First-principles data

Within DFT (r2SCAN), tetragonal HfTi2Ru (No. 123) is found to have a CIE L* of 79, a CIELAB a* (+ red, − green) of 1, a CIELAB yellow-blue coordinate b* of -1 and a C* (CIELAB color) of 2.

tetragonal LaPd2Pt (No. 123) was studied in DFT (r2SCAN), where its CIE L* equals 76, its CIELAB a* (+ red, − green) equals 0.00, its CIELAB yellow-blue coordinate b* equals 1 and its C* (CIELAB color) equals 1.

tetragonal BaRhGa (No. 129) was studied in r2SCAN+rVV10, where its CIE L* equals 74, its CIELAB a* (+ red, − green) equals 2, its CIELAB yellow-blue coordinate b* equals -6 and its C* (CIELAB color) equals 6.

Within DFT (r2SCAN), tetragonal CaPt4Zn8 (No. 139) is found to have a CIE L* of 85, a CIELAB a* (+ red, − green) of 0.00, a CIELAB yellow-blue coordinate b* of 15 and a C* (CIELAB color) of 15.

Zr2CrAl3 (P63/mmc) was studied in DFT (r2SCAN), where its CIE L* equals 77, its CIELAB a* (+ red, − green) equals 4, its CIELAB yellow-blue coordinate b* equals 2 and its C* (CIELAB color) equals 5.

Within DFT (r2SCAN), tetragonal Ca2Ag3InAl4 (No. 115) is found to have a CIE L* of 80, a CIELAB a* (+ red, − green) of -1, a CIELAB yellow-blue coordinate b* of 7 and a C* (CIELAB color) of 7.

Within DFT (r2SCAN), orthorhombic SrPd4Si (No. 51) is found to have a CIE L* of 80, a CIELAB a* (+ red, − green) of -1, a CIELAB yellow-blue coordinate b* of 5 and a C* (CIELAB color) of 5.

Within DFT (r2SCAN), hexagonal Nb2Fe3Rh (No. 194) is found to have a CIE L* of 82, a CIELAB a* (+ red, − green) of 1, a CIELAB yellow-blue coordinate b* of 2 and a C* (CIELAB color) of 2.

tetragonal Ag6SiO4(SeO4) (No. 141) was studied in DFT (r2SCAN), where its CIE L* equals 51, its CIELAB a* (+ red, − green) equals -4, its CIELAB yellow-blue coordinate b* equals 1 and its C* (CIELAB color) equals 4.

triclinic Ti4Ta2Nb2Mo (No. 2) was studied in DFT (r2SCAN), where its CIE L* equals 76, its CIELAB a* (+ red, − green) equals 4, its CIELAB yellow-blue coordinate b* equals 0.00 and its C* (CIELAB color) equals 4.

Co2NiAl3 (P4/mmm) was studied in DFT (r2SCAN), where its CIE L* equals 72, its CIELAB a* (+ red, − green) equals 1, its CIELAB yellow-blue coordinate b* equals 5 and its C* (CIELAB color) equals 5.

hexagonal IrPd2Zn3Ga3 (No. 189) was studied in DFT (r2SCAN), where its CIE L* equals 82, its CIELAB a* (+ red, − green) equals 0.00, its CIELAB yellow-blue coordinate b* equals 4 and its C* (CIELAB color) equals 4.